amorphous SiO2 surface at a coverage of 4.1 Si-CH3 groups per nm², C atom (in a molecule with no bond to the surface; bonded to 2 H, N and C) of intact adsorbed (3-aminopropyl)triethoxysilane, adsorbed at an areal density of 0.69/nm² | HSE06 ΔSCF on r2SCAN+rVV10 geometries (remark: its lab check passed, but had no case like this; one small patch, and a learned potential made the glass) | C 1s core-level binding energy (CLBE, from the surface's pre-adsorption vacuum level, aligned to one measured peak) 289.97 eV
gaseous bis(acetylacetonato)zinc (Zn(acac)2), C atom (bonded to H and 2 C; one of 2 alike), isolated molecule | HSE06 ΔSCF on r2SCAN+rVV10 geometries (remark: its lab check passed, but lacked some of these elements) | binding energy Eb of the carbon 1s level with respect to the vacuum level on a scale anchored to one measured peak 289.64 eV | EB(C 1s) − EB(C 1s of C bonded to 4 H in gas-phase CH4) -1.21 eV
bare Mo(110), C atom (bonded to H and 2 C, and to Mo of the surface) of intact adsorbed CoCp2, coverage 0.89 per nm² | r2SCAN ΔSCF on r2SCAN+rVV10 geometries (remark: its lab check passed, but had no case like this; partly dissociated, with a bond stretched by over 18%) | C 1s binding energy (referenced to the Fermi level, calibrated to one measured line) 283.72 eV
hydroxylated monoclinic HfO2(-111), with 2.3 terminal OH and 2.3 bridging OH per nm², C atom (in C3H9Si; bonded to 3 H and Si; one of 3 alike) of the adsorbed product of the step O-H* + SiMe3(NMe2) → O-SiMe3* + HNMe2, coverage 0.76 per nm² | PBEsol ΔSCF on r2SCAN+rVV10 geometries (remark: its lab check passed, but had no case like this; the product may have lower forms) | C 1s core-level binding energy (CLBE, from the surface's pre-adsorption vacuum level, aligned to one measured peak) 289.29 eV
clean (110)-oriented RuAl surface, C atom (bonded to O and W, and to 2 Ru and Al of the surface; one of 3 alike) of intact adsorbed W(CO)6, adsorbed at an areal density of 1.00/nm² | r2SCAN ΔSCF on r2SCAN+rVV10 geometries (remark: its lab check passed, but had no case like this; at best metastable, as a reacted form is lower) | C 1s binding energy (referenced to the Fermi level, calibrated to one measured line) 285.37 eV
gaseous isopropoxodimethylaluminium (AlMe2(OiPr)), C atom (bonded to 3 H and C; one of 2 alike), isolated molecular species | RPBE ΔSCF on r2SCAN+rVV10 geometries (remark: its lab check passed, but lacked some of these elements) | binding energy Eb of the carbon 1s level with respect to the vacuum level on a scale anchored to one measured peak 290.25 eV | EB(C 1s) − EB(C 1s of C bonded to 4 H in gas-phase CH4) -0.59 eV
hydroxylated (0001) surface of α-Al2O3 with a bridging OH density of 15.3 nm⁻², C atom (in C4H12NSi; bonded to N and 3 C) of the adsorbed product of the step O-H* + SiH2(NHtBu)2 → O-SiH2(NHtBu)* + tBuNH2, adsorbed at an areal density of 0.73/nm² | HSE06 ΔSCF on r2SCAN+rVV10 geometries (remark: its lab check passed, but had no case like this; the product may have lower forms) | C 1s core-level binding energy (CLBE, from the surface's pre-adsorption vacuum level, aligned to one measured peak) 290.75 eV
Si(100)-(2×1), with one F on each dimer atom, C atom (in C2H6In; bonded to 3 H and In; one of 2 alike) of reacted InMe3 (split into C2H6FIn (with F from the slab, with no bond to the surface) and CH3 (on Si)), coverage 0.85 per nm² | HSE06 ΔSCF on r2SCAN+rVV10 geometries (remark: its lab check passed, but had no case like this; other products may be lower) | C 1s core-level binding energy (CLBE, from the surface's pre-adsorption vacuum level, aligned to one measured peak) 289.84 eV
bare (0001)-oriented ruthenium surface, C atom (bonded to 3 H and Si; one of 2 alike) of intact adsorbed SiMe2(NMe2)2, adsorbed at an areal density of 0.99/nm² | r2SCAN ΔSCF on r2SCAN+rVV10 geometries (remark: its lab check passed, but had no case like this; the hole is probably overscreened in this small cell) | C 1s binding energy (referenced to the Fermi level, calibrated to one measured line) 284.51 eV
Ir(111) slab with a p(2×2) array of O adatoms in threefold fcc positions (¼ monolayer), C atom (bonded to H and 2 C, and to Ir of the surface; C-C 1.49 to 1.54 Å, C-surface Ir 2.10 Å) of intact adsorbed pyrrole, adsorbed at an areal density of 0.98/nm² | PBEsol ΔSCF on r2SCAN+rVV10 geometries (remark: its lab check passed, but had no case like this; a bond of the surface opens) | C 1s binding energy (referenced to the Fermi level, calibrated to one measured line) 283.81 eV
InGaZnO4 (amorphous, 6.9 surface OH per nm²), C atom (bonded to 3 F and C; one of 2 alike) of intact adsorbed hexafluoroacetylacetone (enol), adsorbed at an areal density of 0.86/nm² | PBEsol ΔSCF on r2SCAN+rVV10 geometries (remark: its lab check passed, but had no case like this; one small patch, and a learned potential made the glass; the surface is metastable, as it has a lower form; at best metastable, as a reacted form is lower; a bond of the surface opens) | C 1s core-level binding energy (CLBE, from the surface's pre-adsorption vacuum level, aligned to one measured peak) 297.00 eV
ZrO2(-111) (monoclinic, clean surface), C atom (bonded to 3 H and C; one of 2 alike) of intact adsorbed Ru(EtCp)2, adsorbed at an areal density of 0.75/nm² | r2SCAN ΔSCF on r2SCAN+rVV10 geometries (remark: its lab check passed, but had no case like this) | C 1s core-level binding energy (CLBE, from the surface's pre-adsorption vacuum level, aligned to one measured peak) 290.03 eV
bare NiAl(110), C atom (in CO; bonded to O, and to Ni of the surface) of reacted Cr(CO)6 (split into C5CrO5 (on Al and Ni) and CO (on Ni)), coverage 1.08 per nm² | r2SCAN ΔSCF on r2SCAN+rVV10 geometries (remark: its lab check passed, but had no case like this; other products may be lower) | C 1s binding energy (referenced to the Fermi level, calibrated to one measured line) 286.14 eV
4H-SiC(0001), with one OH on each top Si atom, C atom (in C8H25HfN4; bonded to 3 H and N; one of 8 alike) of reacted Hf(NMe2)4 (turned into C8H25HfN4 (with H from the slab, on O)), coverage 1.02 per nm² | r2SCAN ΔSCF on r2SCAN+rVV10 geometries (remark: its lab check passed, but had no case like this; an idealized termination; other products may be lower) | C 1s core-level binding energy (CLBE, from the surface's pre-adsorption vacuum level, aligned to one measured peak) 290.49 eV | C 1s chemical shift referenced to the substrate's own C 1s line 2.84 eV | initial-state part of BE(C 1s) − BE(substrate C 1s) 1.11 eV | relaxation contribution to the C 1s chemical shift with respect to the substrate peak 1.73 eV
gaseous N,N'-dimethyl-2,4-pentanediimine (enamine) (Hnacnac), C atom (bonded to 3 H and N; C-N 1.45 Å), isolated molecular species | HSE06 ΔSCF on r2SCAN+rVV10 geometries | binding energy Eb of the carbon 1s level with respect to the vacuum level on a scale anchored to one measured peak 290.67 eV | EB(C 1s) − EB(C 1s of C bonded to 4 H in gas-phase CH4) -0.17 eV
bare (111)-oriented rhodium surface, C atom (bonded to 3 H and Al) of intact adsorbed AlMe2Cl, adsorbed at an areal density of 1.01/nm² | PBEsol ΔSCF on r2SCAN+rVV10 geometries (remark: its lab check passed, but had no case like this; partly dissociated, with a bond stretched by over 18%; at best metastable, as a reacted form is lower) | C 1s binding energy (referenced to the Fermi level, calibrated to one measured line) 283.03 eV
CoSi2(111) without adsorbates, its outer trilayer consisting of one Co plane between two Si planes, C atom (bonded to 3 F and C; 2.9 Å above the adsorbate-free surface's top heavy atom) of intact adsorbed hexafluoroacetylacetone (enol), adsorbed at an areal density of 0.91/nm² | RPBE ΔSCF on r2SCAN+rVV10 geometries (remark: its lab check passed, but had no case like this) | C 1s binding energy (referenced to the Fermi level, calibrated to one measured line) 291.00 eV